Computed values

crystal  space group  method  elastic constant C33 [GPa]  elastic constant C44 [GPa]  elastic constant C66 [GPa]
tungsten tetraboride  P6<sub>3</sub>/mmc, no. 194  BLYP  904  114  202
chalcopyrite copper indium diselenide  I-42d, no. 122  GGA-PBE  71.2  30.5  30.4
Ni31Si12  P321  B3LYP  233  48.3  46.4
wolframite InTaO4  P2/c  rVV10  279  72.7  66.3
LuMnO3  P63cm  BEEF-vdW  311  93.2  54.8
C15 CaAl2  Fd-3m  r²SCAN+rVV10  125  45.5  45.5
TiP-type molybdenum monocarbide  -  B3LYP  491  68.9  196
V2AlC MAX phase  P63/mmc  GGA-PBE  322  148  133